bismuth indium sulfide (Bi$_3$In$_3$S$_8$) (space group R-3m, #166), p-type conduction by HSE06 with spin–orbit coupling => absolute Seebeck coefficient S(T = 600 K) at doping level N = 1e+18 cm⁻³ -7 μV K⁻¹, absolute Seebeck coefficient S(T = 600 K) at doping level N = 1e+19 cm⁻³ -7 μV K⁻¹, absolute Seebeck coefficient S(T = 600 K) at doping level N = 1e+20 cm⁻³ -7 μV K⁻¹, absolute Seebeck coefficient S(T = 600 K) at doping level N = 1e+21 cm⁻³ -9 μV K⁻¹
ordered Cd$_{0.5}$Zn$_{0.5}$SiAs$_2$ (space group I-4, #82) by r2SCAN with spin–orbit coupling => relaxation-time-normalized electrical conductivity of the undoped crystal parallel to the a axis at 900 K 0.0025 ×10¹⁸ per Ω m s, conductivity-to-relaxation-time ratio (undoped, c direction, 900 K) 0.0023 ×10¹⁸ per Ω m s
ordered Cs$_{0.75}$Li$_{0.25}$F (space group C2/m, #12) by r2SCAN => rms displacement of F along the a axis at 298 K 0.153 Å, RMS atomic displacement (F, b axis, 298 K) 0.162 Å, u$_{rms}$ of F along c at 298 K 0.182 Å
nickel chromium oxide (NiCr$_2$O$_4$) (space group Ima2, #46), for T = 600 K by r2SCAN+U => phonon frequency below which 50% of the heat is carried 97 1/cm, phonon frequency below which 90% of the heat is carried 290 1/cm
C11b TaNi$_2$ by r2SCAN => unscreened plasma energy ħω_pl 4.3 eV, RMS Fermi speed 0.48 ×10⁶ m/s, ω$_{log}$ 15 meV, λ-weighted rms phonon frequency √⟨ω²⟩ 18 meV, product λ⟨ω²⟩ of electron-phonon coupling strength and mean-square phonon energy 110 meV², median phonon energy weighted by α²F(ω)/ω 18 meV
Ag$_5$(PO$_4$)Se (space group P4/nmm, #129) by HSE06 with spin–orbit coupling => relaxation-time-normalized electrical conductivity of the undoped crystal parallel to the a axis at 900 K 0.0021 ×10¹⁸ per Ω m s, conductivity-to-relaxation-time ratio (undoped, c direction, 900 K) 0.0013 ×10¹⁸ per Ω m s
magnesium nickel tungsten oxide (MgNiW$_2$O$_8$) (space group P1, #1) by r2SCAN+U => phonon cut-off frequency ν$_{max}$ 984 1/cm, highest LO phonon frequency at Γ 984 1/cm, ⟨ω$_{ph}$⟩ 403 1/cm, Debye temperature from the first moment of the phonon density of states 773 K, largest phonon band gap 38 1/cm, ZPE 75.0 meV/atom
Sn2As2Te5 (space group P-3m1), holes by HSE06 with spin–orbit coupling => absolute Seebeck coefficient S(T = 900 K) at doping level N = 1e+18 cm⁻³ 31 μV K⁻¹, absolute Seebeck coefficient S(T = 900 K) at doping level N = 1e+19 cm⁻³ 57 μV K⁻¹, absolute Seebeck coefficient S(T = 900 K) at doping level N = 1e+20 cm⁻³ 166 μV K⁻¹, absolute Seebeck coefficient S(T = 900 K) at doping level N = 1e+21 cm⁻³ 88 μV K⁻¹
mercury beryllium telluride (Hg$_3$BeTe$_4$) (space group I-42m, #121) by r2SCAN => slope of E$_g$(T) at 300 K from lattice expansion alone 0.00 meV/K, band gap shift due to zero-point lattice expansion -12 meV, thermal expansion contribution to the band gap renormalization at 300 K (including zero-point expansion) -5 meV
lanthanum germanide (La$_4$Ge$_3$) (space group I-43d, #220) by r2SCAN with spin–orbit coupling (remark: The undoped crystal's own electrons and holes change the coefficient by 10 μV/K or more up to 10¹⁹ per cm³ at 300 K, up to 10²⁰ at 600 K and up to 10²⁰ at 900 K, and the second set's often at heavier doping and lower temperature too. Those values, of which some even have their sign reversed, hang on the overlap, and on giving electrons and holes the same relaxation time. r2SCAN can close a real gap. HSE06 gives these bands no gap) => relaxation-time-normalized electrical conductivity of the undoped crystal at 300 K 3.0 ×10¹⁸ per Ω m s, relaxation-time-normalized electrical conductivity of the undoped crystal at 600 K 6.2 ×10¹⁸ per Ω m s, relaxation-time-normalized electrical conductivity of the undoped crystal at 900 K 10 ×10¹⁸ per Ω m s
strontium zirconium oxide (Sr$_2$Zr$_3$O$_8$) (space group C2/m, #12) by r2SCAN (remark: without LO-TO splitting) => top zone-centre optical mode 646 1/cm
CsOsH$_2$Br$_8$ (space group P-1, #2) by r2SCAN+rVV10 => root-mean-square displacement of Cs along one axis at 298 K 0.184 Å, root-mean-square displacement of Os along one axis at 298 K 0.140 Å, root-mean-square displacement of H along one axis at 298 K 0.235 Å, root-mean-square displacement of Br along one axis at 298 K 0.177 Å